MoCoGe4 (No. 26), neutral Mo self-interstitial, 24-atom cell, μi = μi(pure element) by LDA (remark: doubtful: it includes the strain energy of another functional's geometry) => formation energy E_f 2.37 eV
MoSiC2 (No. 160), neutral Mo vacancy defect (site 1 of 2), 32-atom cell, μi = μi(pure element) by r2SCAN => formation energy E_f 2.87 eV
In5Ga2P2As5 (Imm2), neutral Ga vacancy, 28-atom cell, from the pure elements by HSE06 (remark: doubtful: it includes the strain energy of another functional's geometry) => formation energy E_f 4.59 eV
LiLuNiGe (No. 216), neutral Li vacancy defect, 32-atom cell, μi = μi(pure element) by PET-OMAD-S (machine-learned potential) => formation energy E_f -0.61 eV
NbCoTe2 (No. 156), neutral Nb vacancy defect, 36-atom cell, μi = μi(pure element) by vdW-DF2 (remark: doubtful: it includes the strain energy of another functional's geometry) => formation energy E_f 1.89 eV
Sn3Ge4Si5 (No. 1), neutral Ge vacancy defect (site 1 of 4), 24-atom cell, μi = μi(pure element) by PET-OMAD-S (machine-learned potential) => formation energy E_f 1.46 eV
Y2Rh3PdIn2 (No. 156), neutral In-on-Pd antisite defect, 32-atom cell, μi = μi(pure element) by PET-OMat-S (machine-learned potential) => formation energy E_f 0.57 eV
ordered CdS0.6Se0.4 (No. 71), neutral S vacancy defect (site 1 of 2), 30-atom cell, μi = μi(pure element) by LDA (remark: doubtful: it includes the strain energy of another functional's geometry) => formation energy E_f 2.33 eV
Ti3TaC2 (No. 166), neutral C vacancy defect (next to 2 Ta and 4 Ti), 24-atom cell, μi = μi(pure element) by PET-OMat-S (machine-learned potential) => formation energy E_f 2.69 eV
Pb3Cd3S5Se (No. 1), neutral S vacancy defect (site 4 of 5), 24-atom cell, μi = μi(pure element) by HSE06 (remark: doubtful: it includes the strain energy of another functional's geometry) => formation energy E_f 2.14 eV
ScPt12Sn3 (No. 123), neutral Sc-on-Sn antisite defect (site 1 of 2), 32-atom cell, μi = μi(pure element) by PET-OMat-S (machine-learned potential) => formation energy E_f -2.71 eV
Mg2IrSi2 (No. 127), neutral Ir vacancy defect, 40-atom cell, μi = μi(pure element) by PET-OMAD-S (machine-learned potential) => formation energy E_f 3.60 eV
CsCrVCl6 (No. 149), neutral Cl vacancy defect, 27-atom cell, μi = μi(pure element) by SCAN+rVV10 (remark: doubtful: it includes the strain energy of another functional's geometry) => formation energy E_f 3.15 eV
La3ZrSb5 (P63/mcm), neutral Sb vacancy (7-fold site), 36-atom cell, from the pure elements by LDA (remark: doubtful: it includes the strain energy of another functional's geometry) => formation energy E_f 2.28 eV
HfSiC2 (No. 156), neutral Si-on-Hf antisite defect (site 3 of 4), 48-atom cell, μi = μi(pure element) by PBEsol => formation energy E_f 0.50 eV
La2Sn5 (No. 10), neutral La vacancy defect (10-fold site), 28-atom cell, La-rich growth conditions by HSE06 (remark: doubtful: it includes the strain energy of another functional's geometry) => formation energy E_f 3.92 eV